Calculated properties

When FeZn7 in Fm-3m is calculated with DFT (PBEsol), the bulk modulus is 113 GPa.
When MgIn2SiN4 in #121 (+2.4% biaxial strain in the (001) plane, other dimensions held) is calculated with hybrid DFT (HSE06), the mean distance to the nearest neighbour is 1.929 Å, the shortest distance from Si to its first shell of neighbours is 1.781 Å and the longest distance from Si to its first shell of neighbours is 1.781 Å.
When C12H36Cl12O6S6Tc3 in #2 (at 3 GPa) is calculated with rVV10, the lowest optical phonon at the zone centre (negative if imaginary) is 40.94 cm⁻¹.
We ran HISS on MgRuIn in #38 and found that its calculated band gap is 0.0 eV.
When Pt3Co2 in #65 is calculated with PET-OMat-S (machine-learned potential), the volume is 14 Å³/atom.
We ran hybrid DFT (HSE06) on In3Al2BP6 in #156 (at 3 GPa) and found that its calculated band gap is 0.6 eV.
We ran DFT (PBEsol) on FeAl in Pnma and found that its magnetic moment is 0.9 μB/atom.
We ran PET-MAD-S 1.6 (machine-learned potential) on Al5GaN5As in #1 (-1.2% biaxial strain in the (001) plane) and found that its energy relative to the unstrained cell is 3.556 meV/atom and its mean in-plane stress, positive in tension is -3.891 GPa.
We ran MACE-MPA-0 (machine-learned potential) on CdSnAsSb in Cc (remark: without LO-TO splitting) and found that its highest zone-center phonon is 190 cm-1.
When BaEu2Cu6Al3 in C2/m (+2.4% biaxial strain in the (010) plane) is calculated with DFT (r2SCAN), the magnetic moment is 1.2 μB/atom.
We ran r²SCANh on Cs2PtBi2 in #63 and found that its calculated band gap is 1.1 eV.
We ran DFT (PBEsol) on Ta2MoO8 in #35 (+1.6% biaxial strain in the (100) plane) and found that its hole mass (harmonic mean over directions) is 2.514 m_e, its energy relative to the unstrained cell is 8.180 meV/atom and its mean in-plane stress, positive in tension is 5.846 GPa.
We ran PET-OMat-S (machine-learned potential) on ordered Zr3Hg0.5Zn0.5 in #200 and found that its longitudinal speed of sound in a polycrystal is 4.670 km/s, its transverse speed of sound in a polycrystal is 2.643 km/s and its elastic Debye temperature is 315.0 K.
We ran DFT (r2SCAN) on V6Ru7 in #166 and found that its calculated band gap is 0.0 eV.
When MgIr2Pb2 in #59 is calculated with DFT (PBEsol), the bulk modulus is 118 GPa.
When Ta10FeCo in #139 is calculated with DFT (PBEsol), the magnetic moment is 0.0 μB/atom.